Computed values

Formula & experiment & Theory & Remark & Result \\
\hline
trigonal BaMg2Sb2(0001)/tetragonal TlSe(100) interface & - & r2SCAN+rVV10 with HSE06 band edges & - & ΔEv (BaMg2Sb2 relative to TlSe) 0.531 eV; ΔEc (BaMg2Sb2 relative to TlSe) 1.17 eV \\
SiO2(101) (I-42d)/cubic Si(111) interface & the interface of SiO2 with Si: valence band offset = 4.9 eV (Si's edge is the higher, approximate hole barrier at gate oxide), conduction band offset = 3.1 eV (SiO2's edge is the higher, approximate) & r2SCAN+rVV10 with HSE06 band edges & - & ΔEv (SiO2 relative to Si) -4.17 eV; ΔEc (SiO2 relative to Si) 2.54 eV \\
rhombohedral AlF3(01-12)/trigonal CaZn2As2(0001) interface & - & r2SCAN+rVV10 with HSE06 band edges & - & ΔEv (AlF3 relative to CaZn2As2) -9.29 eV; ΔEc (AlF3 relative to CaZn2As2) 0.244 eV \\
cubic GaN(100)/cubic MgSe2(100) interface & - & r2SCAN+rVV10 with HSE06 band edges & - & ΔEv (GaN relative to MgSe2) -1.70 eV; ΔEc (GaN relative to MgSe2) -1.36 eV \\
Fd-3m Si(100) on P63mc BeO(10-10) & - & r2SCAN+rVV10 with HSE06 band edges & - & ΔEv (Si relative to BeO) 4.77 eV; ΔEc (Si relative to BeO) -3.71 eV \\
monoclinic Gd3BiO3(100)/rhombohedral Ba3Nb2O8(01-12) interface & - & r2SCAN+rVV10 with HSE06 band edges & 4f levels left out & ΔEv (Gd3BiO3 relative to Ba3Nb2O8) 5.46 eV; ΔEc (Gd3BiO3 relative to Ba3Nb2O8) -0.112 eV \\
hexagonal MnTe(10-10)/rhombohedral NaYS2(0001) interface & - & r2SCAN+rVV10 with HSE06 band edges & - & ΔEv (MnTe relative to NaYS2) -0.512 eV; ΔEc (MnTe relative to NaYS2) -2.63 eV \\
cubic Cs2PtCl6(100)/tetragonal Ca4Sb2O(001) interface & - & r2SCAN+rVV10 with HSE06 band edges & - & ΔEv (Cs2PtCl6 relative to Ca4Sb2O) -2.79 eV; ΔEc (Cs2PtCl6 relative to Ca4Sb2O) -1.00 eV \\
half-Heusler YPtSb(110)/cubic Mg2Ge(110) interface & - & r2SCAN+rVV10 with HSE06 band edges & - & ΔEv (YPtSb relative to Mg2Ge) 0.670 eV; ΔEc (YPtSb relative to Mg2Ge) 0.891 eV \\
P63/mmc LiNbO2(0001) on P63/mmc InGaO3(0001) & - & r2SCAN+rVV10 with HSE06 band edges & - & ΔEv (LiNbO2 relative to InGaO3) 4.29 eV; ΔEc (LiNbO2 relative to InGaO3) 3.35 eV \\
P-3m1 CaMg2As2(0001) on R-3m CdCl2(0001) & - & r2SCAN+rVV10 with HSE06 band edges & - & ΔEv (CaMg2As2 relative to CdCl2) 4.60 eV; ΔEc (CaMg2As2 relative to CdCl2) 1.58 eV \\
α-CdP2(100)/tetragonal Cu2CdSnS4(103) interface & - & r2SCAN+rVV10 with HSE06 band edges & - & ΔEv (CdP2 relative to Cu2CdSnS4) -0.0368 eV; ΔEc (CdP2 relative to Cu2CdSnS4) 1.01 eV \\